At the PBE+D4 level, Bi2O2Te [I4/mmm] shows a ΔE_f of -1.0 eV/atom.

At the DFT (PBE) level, a Li_Pd center (11-fold site) in trigonal Pd6GeSi2 [#157] (1 out of 18) shows a DOS within ~0.4 eV of E_F of 0.183 states/eV per atom.

At the DFT (PBEsol) level, a neutral Cu interstitial in Mg3ZnO4 [Pmm2] (under +0.75% of biaxial strain in the (010) plane ({0001} on the underlying hexagonal axes), 32-atom cell) shows a greatest distance moved by any host atom of 0.281 Å.

According to DFT (PBEsol), the (100) surface of InGa2PAs2 [I-4m2] (8.1 Å film) has a mean nearest-neighbour distance of 2.431 Å, a vertical distance between the film's topmost and bottommost nuclei of 6.746 Å and a shortest interatomic distance of 2.334 Å.